Relaxed structures from a DFT study of an adlayer of acac on Pt(111)

They can include metastable forms and reference structures, such as a clean host or a free molecule. Learned potentials proposed many of the starting structures, and made any amorphous part.

A slab (C35H49O14Pt100), relaxed in rev-vdW-DF2 with the first 50 atoms held:
198
Lattice="13.9799 0 0 -6.99 12.107 0 0 0 27.5" pbc="T T F"
Pt 0 0 6
Pt 2.796 0 6
Pt 5.592 0 6
Pt 8.388 0 6
Pt 11.184 0 6
Pt -1.398 2.421 6
Pt 1.398 2.421 6
Pt 4.194 2.421 6
Pt 6.99 2.421 6
Pt 9.786 2.421 6
Pt -2.796 4.843 6
Pt 0 4.843 6
Pt 2.796 4.843 6
Pt 5.592 4.843 6
Pt 8.388 4.843 6
Pt -4.194 7.264 6
Pt -1.398 7.264 6
Pt 1.398 7.264 6
Pt 4.194 7.264 6
Pt 6.99 7.264 6
Pt -5.592 9.686 6
Pt -2.796 9.686 6
Pt 0 9.686 6
Pt 2.796 9.686 6
Pt 5.592 9.686 6
Pt 0 1.614 8.283
Pt 2.796 1.614 8.283
Pt 5.592 1.614 8.283
Pt 8.388 1.614 8.283
Pt 11.184 1.614 8.283
Pt -1.398 4.036 8.283
Pt 1.398 4.036 8.283
Pt 4.194 4.036 8.283
Pt 6.99 4.036 8.283
Pt 9.786 4.036 8.283
Pt -2.796 6.457 8.283
Pt 0 6.457 8.283
Pt 2.796 6.457 8.283
Pt 5.592 6.457 8.283
Pt 8.388 6.457 8.283
Pt -4.194 8.878 8.283
Pt -1.398 8.878 8.283
Pt 1.398 8.878 8.283
Pt 4.194 8.878 8.283
Pt 6.99 8.878 8.283
Pt -5.592 11.3 8.283
Pt -2.796 11.3 8.283
Pt 0 11.3 8.283
Pt 2.796 11.3 8.283
Pt 5.592 11.3 8.283
Pt 0.028 3.208 10.539
Pt 2.8 3.215 10.515
Pt 11.187 3.272 10.545
Pt 1.402 5.652 10.518
Pt 4.22 5.675 10.547
Pt 9.803 5.663 10.544
Pt 5.578 8.087 10.538
Pt 8.395 8.068 10.524
Pt -4.168 10.492 10.545
Pt -1.386 10.476 10.54
Pt 1.415 10.488 10.503
Pt 4.189 10.528 10.543
Pt 6.99 10.517 10.529
Pt 1.401 0.8 10.608
Pt 4.208 0.786 10.561
Pt 6.988 0.82 10.564
Pt 9.822 0.819 10.557
Pt 12.581 0.815 10.559
Pt 8.382 3.214 10.555
Pt 5.624 3.255 10.556
Pt -1.416 5.656 10.553
Pt 7.002 5.669 10.568
Pt 0.008 8.032 10.577
Pt 2.797 8.045 10.608
Pt -2.785 8.088 10.599
Pt 4.205 2.449 12.749
Pt 2.827 4.844 12.748
Pt -1.419 2.466 12.788
Pt 9.798 2.45 12.818
Pt 0.011 4.858 12.752
Pt 8.431 4.859 12.804
Pt 7.015 7.306 12.846
Pt -5.61 9.72 12.772
Pt 0.075 9.684 12.771
Pt 2.839 9.715 12.812
Pt 5.589 9.724 12.782
Pt -1.331 12.086 12.847
Pt 1.448 12.104 12.792
Pt 2.808 0.021 12.862
Pt 13.964 0.024 12.888
Pt 1.4 2.471 12.923
Pt 5.633 4.856 12.852
Pt -4.198 7.335 12.853
Pt -1.363 7.286 12.892
Pt 1.461 7.261 12.945
Pt -2.767 9.72 12.941
Pt 11.187 0.058 12.994
Pt 7.015 2.416 12.954
Pt -2.789 4.876 12.962
Pt 4.235 7.284 12.969
H 4.629 1.898 14.721
O 13.788 0.06 15.05
O 1.823 2.439 14.968
H -0.815 2.909 15.013
O 5.438 4.908 14.973
C -2.948 5.163 15.031
O 1.373 6.693 14.966
O 9.484 6.99 15.013
C 4.463 7.126 15.048
C -2.784 9.939 15.021
O -1.136 11.721 14.988
O -4.345 11.779 15.018
C 11.364 0.013 15.079
O 7.148 2.439 15.054
O -1.426 7.066 15.059
O 6.798 7.746 15.073
H -0.001 4.491 15.168
H 0.463 9.237 15.183
C 9.672 5.761 15.27
H 2.218 9.25 15.251
H 4.163 11.043 15.252
H 1.674 11.616 15.346
C -4.053 10.636 15.434
H 11.099 4.184 15.527
H 3.566 7.503 15.549
C 5.637 7.957 15.483
H -2.756 8.945 15.488
C 4.752 5.758 15.579
C -1.69 10.792 15.602
C 12.719 0.209 15.674
C -0.2 3.532 15.697
C -2.027 6.164 15.671
C 10.294 0.842 15.766
C 4.825 2.123 15.792
H 8.654 3.944 15.793
C 1.319 8.95 15.831
O 10.471 2.03 16.021
C 6.279 2.354 16.023
C 1.099 2.867 15.964
H 7.687 5.452 16.014
C 1.309 7.475 16.017
H 8.631 9.06 16.027
H 4.227 2.993 16.075
C 8.683 5.001 16.089
C 9.065 0.097 16.192
H 4.447 1.291 16.397
H 6.166 9.749 16.539
C -4.916 9.978 16.464
H 8.297 0.776 16.568
H -0.737 3.717 16.632
C 5.421 8.948 16.591
H 4.398 9.349 16.587
H 1.279 9.465 16.795
H -5.711 10.665 16.775
H 3.34 4.878 16.893
C 4.306 5.416 16.965
H 2.357 11.484 16.982
C 12.818 0.484 17.146
H 9.015 5.027 17.145
C -1.359 10.619 17.054
C -1.983 6.185 17.171
H 12.572 1.543 17.332
C 6.774 2.467 17.326
C 1.589 2.687 17.257
H 1.248 5.785 17.285
C 1.266 6.878 17.266
H -1.229 9.559 17.318
H -4.315 9.665 17.333
H -0.459 11.184 17.32
H 2.552 2.187 17.363
H 7.841 2.661 17.439
H 5.027 4.735 17.44
H -0.142 0.301 17.503
H -1.409 7.049 17.524
H -1.521 5.268 17.574
H -3.012 6.222 17.567
H 4.124 6.309 17.576
H 5.555 8.421 17.554
H -2.2 11.015 17.652
H 5.094 11.994 17.71
C 6.011 2.248 18.523
C 0.921 3.051 18.485
O 4.785 2.014 18.571
O -0.183 3.633 18.589
C 1.23 7.544 18.554
O 1.19 8.775 18.743
H 2.722 2.536 19.626
H 7.793 2.707 19.731
H 0.463 5.837 19.662
C 6.788 2.276 19.833
C 1.636 2.635 19.76
H 2.206 6.063 19.79
C 1.246 6.606 19.75
H 1.245 1.651 20.072
H 6.889 1.243 20.204
H 6.215 2.835 20.585
H 1.398 3.347 20.561
H 1.121 7.182 20.674

A slab (C35H49O14Pt100), relaxed in rev-vdW-DF2 with the first 50 atoms held:
198
Lattice="13.9799 0 0 -6.99 12.107 0 0 0 27.5" pbc="T T F"
Pt 0 0 6
Pt 2.796 0 6
Pt 5.592 0 6
Pt 8.388 0 6
Pt 11.184 0 6
Pt -1.398 2.421 6
Pt 1.398 2.421 6
Pt 4.194 2.421 6
Pt 6.99 2.421 6
Pt 9.786 2.421 6
Pt -2.796 4.843 6
Pt 0 4.843 6
Pt 2.796 4.843 6
Pt 5.592 4.843 6
Pt 8.388 4.843 6
Pt -4.194 7.264 6
Pt -1.398 7.264 6
Pt 1.398 7.264 6
Pt 4.194 7.264 6
Pt 6.99 7.264 6
Pt -5.592 9.686 6
Pt -2.796 9.686 6
Pt 0 9.686 6
Pt 2.796 9.686 6
Pt 5.592 9.686 6
Pt 0 1.614 8.283
Pt 2.796 1.614 8.283
Pt 5.592 1.614 8.283
Pt 8.388 1.614 8.283
Pt 11.184 1.614 8.283
Pt -1.398 4.036 8.283
Pt 1.398 4.036 8.283
Pt 4.194 4.036 8.283
Pt 6.99 4.036 8.283
Pt 9.786 4.036 8.283
Pt -2.796 6.457 8.283
Pt 0 6.457 8.283
Pt 2.796 6.457 8.283
Pt 5.592 6.457 8.283
Pt 8.388 6.457 8.283
Pt -4.194 8.878 8.283
Pt -1.398 8.878 8.283
Pt 1.398 8.878 8.283
Pt 4.194 8.878 8.283
Pt 6.99 8.878 8.283
Pt -5.592 11.3 8.283
Pt -2.796 11.3 8.283
Pt 0 11.3 8.283
Pt 2.796 11.3 8.283
Pt 5.592 11.3 8.283
Pt 0.033 3.208 10.533
Pt 2.805 3.218 10.518
Pt 11.189 3.257 10.525
Pt -1.413 5.655 10.532
Pt 1.41 5.66 10.514
Pt 4.237 5.676 10.548
Pt 9.784 5.656 10.54
Pt 5.584 8.08 10.536
Pt 8.388 8.073 10.526
Pt -4.165 10.499 10.544
Pt -1.386 10.479 10.538
Pt 1.409 10.496 10.505
Pt 4.18 10.527 10.538
Pt 6.988 10.519 10.524
Pt 1.404 0.804 10.612
Pt 4.215 0.794 10.564
Pt 6.993 0.839 10.561
Pt 9.814 0.829 10.552
Pt 12.579 0.807 10.554
Pt 5.63 3.264 10.559
Pt 8.377 3.254 10.615
Pt 7.022 5.66 10.626
Pt -0.002 8.035 10.585
Pt 2.796 8.048 10.607
Pt -2.802 8.083 10.603
Pt 0.029 4.858 12.743
Pt 2.84 4.854 12.741
Pt 5.667 0.003 12.845
Pt 8.435 0.016 12.792
Pt -1.4 2.45 12.778
Pt 9.811 2.449 12.819
Pt 4.231 2.475 12.751
Pt -4.2 7.379 12.84
Pt -5.615 9.747 12.765
Pt 0.071 9.696 12.776
Pt 2.828 9.721 12.813
Pt 5.578 9.74 12.774
Pt -0.008 0.035 12.887
Pt 2.823 0.037 12.865
Pt 1.416 2.48 12.925
Pt -2.741 4.847 12.865
Pt 5.687 4.893 12.887
Pt -1.367 7.276 12.893
Pt 1.453 7.27 12.948
Pt 7.001 7.338 12.86
Pt -2.754 9.734 12.936
Pt 11.187 0.054 12.989
Pt 7.045 2.465 12.982
Pt 8.534 4.925 13.028
Pt 4.226 7.292 12.965
H 4.596 1.929 14.719
O 9.422 6.983 14.841
C 10.87 5.076 14.885
C 9.439 5.639 14.943
O 13.785 0.061 15.046
O 1.791 2.452 14.974
O 5.364 4.905 14.986
O 1.34 6.695 14.968
O -1.561 6.955 15.048
C 4.423 7.14 15.047
C -2.772 9.94 15.015
O -1.135 11.732 14.99
O -4.345 11.767 15.02
C 11.36 0.002 15.075
O 7.123 2.412 15.08
H -0.889 2.986 15.094
H 0.033 4.519 15.088
O 6.754 7.785 15.077
H 0.4 9.239 15.181
H 4.164 11.031 15.246
H 2.152 9.242 15.28
H 1.666 11.605 15.342
H 10.908 4.091 15.374
C -4.055 10.617 15.419
H 3.521 7.524 15.533
C 5.596 7.962 15.505
H -2.73 8.942 15.475
C 4.681 5.766 15.58
C -2.236 6.061 15.596
C -1.695 10.808 15.604
C 12.715 0.204 15.67
C -0.204 3.617 15.698
C 10.289 0.827 15.765
C 4.789 2.123 15.798
C 1.243 8.944 15.843
H 7.522 5.442 15.912
O 10.468 2.014 16.025
C 6.243 2.342 16.04
C 1.064 2.891 15.966
H 8.548 3.975 15.971
C 8.547 5.07 16.018
C 1.222 7.468 16.02
H 8.691 8.981 15.992
H 4.191 2.985 16.105
C 9.058 0.083 16.188
H 4.405 1.272 16.373
C -4.926 9.932 16.423
H 8.292 0.765 16.564
H -0.688 3.905 16.638
C 5.375 8.912 16.649
H 4.362 9.338 16.633
H 6.139 9.697 16.65
H -5.767 10.582 16.687
H 1.186 9.456 16.808
H 3.24 4.873 16.856
C 4.197 5.423 16.953
H 8.931 5.382 17.008
H 2.347 11.469 16.978
C 12.813 0.481 17.142
C -2.285 6.067 17.096
C -1.392 10.652 17.064
H 12.607 1.55 17.323
C 6.729 2.452 17.347
C 1.537 2.672 17.258
H 1.119 5.769 17.275
C 1.128 6.862 17.263
H -1.274 9.597 17.349
H -4.343 9.675 17.323
H -0.494 11.217 17.34
H 2.497 2.163 17.361
H -3.176 6.652 17.389
H 13.825 0.264 17.505
H 7.796 2.644 17.47
H 4.911 4.75 17.451
H -2.387 5.058 17.515
H -1.389 6.558 17.499
H 3.99 6.314 17.558
H 5.466 8.345 17.593
H -2.242 11.065 17.64
H 5.065 12.021 17.705
C 5.952 2.247 18.536
C 0.857 3.006 18.49
O 4.725 2.012 18.569
O -0.273 3.533 18.591
C 1.059 7.521 18.555
O 1.011 8.75 18.75
H 2.677 2.551 19.628
H 0.306 5.776 19.619
C 1.053 6.575 19.746
C 1.59 2.619 19.764
H 7.7 2.764 19.767
H 2.032 6.072 19.826
C 6.712 2.293 19.855
H 1.229 1.626 20.083
H 6.853 1.261 20.216
H 6.109 2.821 20.606
H 1.331 3.328 20.561
H 0.865 7.14 20.666

A slab (C45H63O18Pt100), relaxed in rev-vdW-DF2 with the first 50 atoms held:
226
Lattice="13.9799 0 0 -6.99 12.107 0 0 0 27.5" pbc="T T F"
Pt 0 0 6
Pt 2.796 0 6
Pt 5.592 0 6
Pt 8.388 0 6
Pt 11.184 0 6
Pt -1.398 2.421 6
Pt 1.398 2.421 6
Pt 4.194 2.421 6
Pt 6.99 2.421 6
Pt 9.786 2.421 6
Pt -2.796 4.843 6
Pt 0 4.843 6
Pt 2.796 4.843 6
Pt 5.592 4.843 6
Pt 8.388 4.843 6
Pt -4.194 7.264 6
Pt -1.398 7.264 6
Pt 1.398 7.264 6
Pt 4.194 7.264 6
Pt 6.99 7.264 6
Pt -5.592 9.686 6
Pt -2.796 9.686 6
Pt 0 9.686 6
Pt 2.796 9.686 6
Pt 5.592 9.686 6
Pt 0 1.614 8.283
Pt 2.796 1.614 8.283
Pt 5.592 1.614 8.283
Pt 8.388 1.614 8.283
Pt 11.184 1.614 8.283
Pt -1.398 4.036 8.283
Pt 1.398 4.036 8.283
Pt 4.194 4.036 8.283
Pt 6.99 4.036 8.283
Pt 9.786 4.036 8.283
Pt -2.796 6.457 8.283
Pt 0 6.457 8.283
Pt 2.796 6.457 8.283
Pt 5.592 6.457 8.283
Pt 8.388 6.457 8.283
Pt -4.194 8.878 8.283
Pt -1.398 8.878 8.283
Pt 1.398 8.878 8.283
Pt 4.194 8.878 8.283
Pt 6.99 8.878 8.283
Pt -5.592 11.3 8.283
Pt -2.796 11.3 8.283
Pt 0 11.3 8.283
Pt 2.796 11.3 8.283
Pt 5.592 11.3 8.283
Pt 1.394 0.818 10.536
Pt 4.21 0.824 10.538
Pt 7.02 0.815 10.507
Pt 12.558 0.786 10.544
Pt 0.02 3.208 10.53
Pt 5.581 3.221 10.519
Pt 11.166 3.224 10.531
Pt -1.399 5.666 10.514
Pt 1.4 5.665 10.486
Pt 4.192 5.666 10.502
Pt 7.007 5.662 10.536
Pt 2.803 8.101 10.531
Pt -4.197 10.488 10.536
Pt -1.374 10.497 10.531
Pt 9.797 0.834 10.596
Pt 2.804 3.191 10.581
Pt 8.403 3.264 10.598
Pt 9.765 5.657 10.554
Pt -2.789 8.05 10.606
Pt -0.028 8.11 10.586
Pt 5.59 8.074 10.555
Pt 8.397 8.079 10.605
Pt 1.416 10.473 10.608
Pt 4.179 10.514 10.58
Pt 6.999 10.471 10.571
Pt 0.005 4.837 12.75
Pt 2.791 4.864 12.749
Pt 5.578 4.858 12.75
Pt 2.815 0.037 12.781
Pt 5.602 0.021 12.78
Pt -0.001 0.073 12.779
Pt 6.946 2.447 12.79
Pt -1.407 2.463 12.768
Pt 11.17 4.824 12.756
Pt 4.179 7.236 12.831
Pt 1.388 7.253 12.755
Pt 6.999 7.334 12.846
Pt -2.778 9.733 12.797
Pt 5.596 9.738 12.817
Pt 1.367 12.103 12.804
Pt 11.155 0.073 12.94
Pt 4.211 2.442 12.947
Pt 1.409 2.471 12.943
Pt -4.146 7.282 12.875
Pt -5.557 9.783 12.938
Pt 9.669 2.451 12.959
Pt 8.337 4.92 12.983
Pt -1.358 7.212 12.95
Pt -0.014 9.696 12.978
Pt 2.815 9.651 12.974
H 2.795 4.492 14.862
O 5.565 9.658 14.896
H -2.549 10.118 14.868
H 7.042 2.054 15.05
O 1.339 2.319 15.036
H 11.984 2.392 14.999
O 9.757 2.617 15.049
O 4.409 2.791 15.027
H -2.576 4.856 14.998
C 8.214 5.308 15.037
O 3.59 7.034 15.011
O -4.075 7.066 14.975
O -0.895 7.08 15.021
O 6.593 7.078 14.975
C 3.141 9.381 15.016
O -5.315 9.486 14.971
O 0.124 10.022 15.039
H 6.979 11.502 14.952
O 3.971 12.019 15.004
H 3.348 0.297 15.097
H -0.874 4.377 15.128
H 5.112 0.196 15.243
H 7.998 0.56 15.233
H -0.622 1.322 15.347
H 1.21 5.237 15.296
C 6.907 5.948 15.414
C 2.879 7.965 15.459
H 2.436 10.062 15.516
H 8.287 4.357 15.578
C 9.249 6.232 15.625
C 4.53 9.576 15.578
H 1.392 0.149 15.742
C 2.013 4.57 15.654
C -1.691 4.881 15.679
H -2.268 8.548 15.653
C 4.195 0.511 15.785
C 7.714 1.499 15.753
C 12.418 1.706 15.756
H 5.542 4.42 15.836
C -2.172 9.626 15.804
C -6.372 11.482 15.865
C 11.443 0.625 15.996
C 4.271 1.962 16.034
C 8.931 2.305 16.011
C 1.495 3.219 15.971
C -1.278 6.268 15.988
H 0.902 7.617 15.974
C -0.756 10.028 16.016
C -5.726 10.159 16.015
C 6.026 5.252 16.388
H 2.46 5.02 16.544
C 1.864 7.734 16.513
H -1.927 4.328 16.594
H -2.812 9.925 16.639
H 7.163 1.287 16.677
H 12.627 2.256 16.679
H -2.914 12.059 16.719
H 5.236 5.918 16.757
H 7.012 11.732 16.75
C 9.436 6.195 17.104
H 2.042 6.833 17.108
C 4.752 9.413 17.054
H 6.595 4.791 17.21
H 5.207 8.415 17.187
H 1.737 8.617 17.153
C 10.974 0.284 17.258
C 4.229 2.506 17.313
C 9.294 2.746 17.286
C 1.209 2.837 17.283
C -1.152 6.723 17.289
H -4.758 8.777 17.291
C -5.433 9.631 17.266
C -0.285 10.449 17.255
H 0.716 10.891 17.284
H 3.193 11.638 17.293
H 0.853 1.819 17.448
H 10.27 3.227 17.373
H 4.288 3.591 17.396
H 9.76 5.19 17.416
H -3.793 6.928 17.42
H -0.796 7.743 17.434
H 5.483 10.145 17.431
H 8.473 6.392 17.605
H 3.828 9.467 17.638
C 11.462 0.769 18.539
C 8.534 2.622 18.514
C 1.331 3.672 18.473
O 1.713 4.857 18.477
C -1.404 5.968 18.513
C 8.095 10.138 18.549
C -0.994 10.335 18.514
C 4.149 1.778 18.581
O 7.406 2.102 18.613
O -1.982 4.871 18.572
O 3.912 0.571 18.693
O 12.278 1.685 18.684
O -2.035 9.676 18.672
O 7.182 10.97 18.709
H -0.089 12.073 19.448
H 2.852 11.917 19.646
C 9.175 3.238 19.745
H 10.266 3.328 19.664
H 3.943 3.618 19.731
H 8.873 8.468 19.7
C -0.352 11.034 19.697
C 10.91 0.05 19.756
H 1.283 1.96 19.811
C 4.402 2.622 19.813
H -0.164 2.965 19.811
C 0.937 3.004 19.768
C -0.931 6.641 19.783
H 0.168 6.722 19.757
C -5.173 9.566 19.756
H -4.136 9.943 19.765
H 5.494 2.753 19.898
H 8.766 4.254 19.883
H -1.346 7.659 19.85
H 4.476 11.211 19.874
H 0.578 10.506 19.973
H -1.04 11.014 20.549
H 8.892 2.653 20.63
H 1.321 3.582 20.616
H 11.075 0.657 20.653
H 4.033 2.101 20.704
H -1.23 6.044 20.653
H -5.693 9.866 20.673

A slab (C45H63O18Pt100), relaxed in rev-vdW-DF2 with the first 50 atoms held:
226
Lattice="13.9799 0 0 -6.99 12.107 0 0 0 27.5" pbc="T T F"
Pt 0 0 6
Pt 2.796 0 6
Pt 5.592 0 6
Pt 8.388 0 6
Pt 11.184 0 6
Pt -1.398 2.421 6
Pt 1.398 2.421 6
Pt 4.194 2.421 6
Pt 6.99 2.421 6
Pt 9.786 2.421 6
Pt -2.796 4.843 6
Pt 0 4.843 6
Pt 2.796 4.843 6
Pt 5.592 4.843 6
Pt 8.388 4.843 6
Pt -4.194 7.264 6
Pt -1.398 7.264 6
Pt 1.398 7.264 6
Pt 4.194 7.264 6
Pt 6.99 7.264 6
Pt -5.592 9.686 6
Pt -2.796 9.686 6
Pt 0 9.686 6
Pt 2.796 9.686 6
Pt 5.592 9.686 6
Pt 0 1.614 8.283
Pt 2.796 1.614 8.283
Pt 5.592 1.614 8.283
Pt 8.388 1.614 8.283
Pt 11.184 1.614 8.283
Pt -1.398 4.036 8.283
Pt 1.398 4.036 8.283
Pt 4.194 4.036 8.283
Pt 6.99 4.036 8.283
Pt 9.786 4.036 8.283
Pt -2.796 6.457 8.283
Pt 0 6.457 8.283
Pt 2.796 6.457 8.283
Pt 5.592 6.457 8.283
Pt 8.388 6.457 8.283
Pt -4.194 8.878 8.283
Pt -1.398 8.878 8.283
Pt 1.398 8.878 8.283
Pt 4.194 8.878 8.283
Pt 6.99 8.878 8.283
Pt -5.592 11.3 8.283
Pt -2.796 11.3 8.283
Pt 0 11.3 8.283
Pt 2.796 11.3 8.283
Pt 5.592 11.3 8.283
Pt 4.193 0.778 10.545
Pt 9.746 0.8 10.511
Pt 12.605 0.775 10.523
Pt -0.012 3.226 10.478
Pt 5.576 3.221 10.501
Pt 8.354 3.227 10.546
Pt 11.162 3.229 10.517
Pt 2.787 3.257 10.525
Pt -1.45 5.646 10.542
Pt 5.567 8.04 10.527
Pt 0.007 8.07 10.542
Pt 8.384 8.089 10.543
Pt 4.187 10.479 10.489
Pt 1.408 0.773 10.552
Pt 6.957 0.768 10.615
Pt 7.001 5.627 10.555
Pt 9.765 5.613 10.605
Pt 1.389 5.668 10.578
Pt 4.149 5.665 10.62
Pt -2.781 8.066 10.571
Pt 2.79 8.052 10.578
Pt -4.182 10.476 10.611
Pt -1.396 10.482 10.575
Pt 1.387 10.515 10.561
Pt 7.017 10.487 10.596
Pt 1.331 2.402 12.746
Pt 12.53 2.409 12.745
Pt -0.056 4.794 12.746
Pt 4.157 12.099 12.749
Pt 4.14 2.42 12.768
Pt 6.913 2.369 12.795
Pt 9.76 2.414 12.759
Pt 5.526 4.789 12.788
Pt -1.403 7.231 12.842
Pt 6.945 7.211 12.78
Pt 9.722 7.236 12.793
Pt -0.014 9.687 12.818
Pt 2.809 9.689 12.777
Pt 5.536 9.65 12.76
Pt 2.722 0.021 12.879
Pt 11.124 4.84 12.944
Pt 1.4 7.274 12.914
Pt -2.872 9.668 12.869
Pt 6.892 12.096 12.935
Pt 8.397 0.026 12.959
Pt 2.686 4.788 12.958
Pt 8.294 4.774 12.978
Pt 4.197 7.23 12.995
Pt 8.305 9.635 12.951
Pt -1.487 12.073 12.995
H 5.844 10.06 14.8
H 10.95 0.755 14.93
H 7.399 2.218 14.864
O 0.295 9.7 14.926
O -0.064 0.296 14.996
O 2.872 0.431 14.976
H 0.089 3.964 15.038
O 11.312 4.451 14.991
H -3.701 6.825 15.016
O -1.075 6.955 14.951
C 1.271 7.502 14.969
O -2.581 9.596 14.964
O -5.408 9.934 14.972
O 8.361 0.072 15.066
H 1.035 2.441 15.098
O 8.422 4.718 15.073
O 2.605 4.84 15.051
H 8.165 7.21 15.123
O 4.234 7.664 15.062
C -1.786 11.899 15.063
H 10.138 2.326 15.175
H 5.983 3.295 15.184
H 4.638 4.991 15.24
H 6.223 5.82 15.18
H 6.642 8.119 15.244
H 2.143 7.039 15.442
C 1.156 8.929 15.418
H 6.104 0.189 15.56
C 3.975 0.521 15.558
C 6.908 2.884 15.619
C 0.014 6.944 15.557
C -2.037 10.506 15.613
H 4.424 10.847 15.552
C 10.359 1.348 15.66
C 0.776 3.361 15.67
C 5.478 10.576 15.718
C 5.33 5.636 15.801
C 7.579 7.882 15.772
C 9.099 0.644 15.994
C 7.833 3.986 15.988
C 2 4.14 15.985
C 8.318 9.147 15.985
C 6.311 11.783 15.968
C -2.893 5.147 16.074
C -3.475 6.519 16.057
C 4.678 6.937 16.067
H 2.992 9.499 16.216
H 6.656 2.286 16.503
H -2.789 7.247 16.5
H 10.953 1.552 16.56
H 4.023 2.363 16.602
H 0.26 3.036 16.582
C 1.958 9.376 16.579
H 5.516 9.884 16.565
H 5.627 5.15 16.737
H 9.597 6.562 16.666
H 7.364 7.378 16.721
C 4.015 1.283 16.84
C 0.032 6.509 16.984
H 1.618 10.333 16.981
H -0.337 5.471 17.054
C -1.737 10.241 17.059
H 11.75 3.475 17.23
C -5.249 9.594 17.235
C 13.473 0.172 17.258
C 8.64 0.536 17.298
C 2.53 4.241 17.265
C 8.066 4.311 17.321
C -2.559 4.514 17.276
C 4.591 7.472 17.346
H -1.947 9.193 17.307
H -0.69 10.493 17.276
H -4.762 10.57 17.262
H 7.668 0.058 17.439
H 0.156 1.027 17.4
H 3.084 1.111 17.404
H 3.435 4.837 17.392
H 1.033 6.566 17.424
H 2.009 8.6 17.355
H 4.901 1.081 17.453
H 8.676 5.186 17.532
H 4.256 8.5 17.452
H -0.689 7.107 17.569
H -2.363 10.881 17.701
O 4.929 10.875 18.405
C 5.807 11.759 18.43
C 9.316 0.952 18.511
O 6.707 2.699 18.472
O 1.004 2.897 18.537
C 2.005 3.636 18.473
C 7.49 3.666 18.492
C 8.569 8.893 18.497
O 10.333 1.661 18.56
C -2.538 5.164 18.574
C 5.007 6.837 18.583
O 8 7.801 18.648
O 5.353 5.65 18.706
O -2.812 6.364 18.757
H 3.863 3.803 19.59
H -1.031 3.988 19.566
H 4.967 8.783 19.587
H -4.612 10.634 19.574
H 0.1 0.881 19.712
C 2.782 3.941 19.739
C -2.08 4.295 19.727
C -4.778 9.556 19.709
C 13.17 0.272 19.761
C 8.706 0.429 19.799
H 7.61 0.511 19.783
H 11.312 3.366 19.76
C 7.934 4.249 19.815
H 8.006 5.344 19.761
C 4.95 7.711 19.824
H -3.809 9.062 19.894
H 1.991 11.474 19.909
H 2.647 5.002 20.009
H 12.333 0.92 20.067
H 8.936 3.853 20.05
H 4.017 7.485 20.368
H 5.792 7.446 20.476
H 6.277 11.582 20.512
H 2.413 3.314 20.558
H 7.234 3.948 20.603
H -5.409 9.382 20.59
H 9.109 0.984 20.654
H -2.166 4.852 20.667
